DFT results

Within ωB97X-D3(BJ), gaseous YCl2(SMe)⁺ (doublet, cation of: dichloro(methanethiolato)yttrium) is found to have a zero-point energy of 1.099 eV, a lowest harmonic wavenumber of 36 cm-1 and a highest harmonic wavenumber of 3203 cm-1.

Within ωB97X-D3(BJ), gaseous Te(CF3)Cl⁻ (doublet, anion of: chloro(trifluoromethyl)tellurium) is found to have a zero-point energy of 0.369 eV, a lowest harmonic wavenumber of 21 cm-1 and a highest harmonic wavenumber of 1120 cm-1.

gaseous CH2I⁺ (singlet, cation of: iodomethyl radical) was studied in ωB97X-D3(BJ), where its zero-point energy equals 0.657 eV.

Within ωB97X-D3(BJ), gaseous SO2Br2⁻ (doublet, anion of: dibromodioxosulfur) is found to have a zero-point energy of 0.264 eV, a lowest harmonic wavenumber of 60 cm-1 and a highest harmonic wavenumber of 1363 cm-1.

gaseous BMe2(OSiMe3) (name: dimethyl(trimethylsiloxy)borane) was studied in ωB97X-D3(BJ), where its zero-point energy equals 5.292 eV.

gaseous MoCl3(NMe2) (name: trichloro(dimethylamido)molybdenum) was studied in ωB97X-D3(BJ), where its zero-point energy equals 2.348 eV.

Within ωB97X-D3(BJ), gaseous acac⁻ (singlet, anion of: the neutral radical of the acetylacetonato ligand) is found to have a zero-point energy of 2.992 eV.

gaseous Al(CH2SiMe3)Cl2⁻ (doublet, anion of: dichloro(trimethylsilylmethyl)aluminium) was studied in ωB97X-D3(BJ), where its zero-point energy equals 3.831 eV.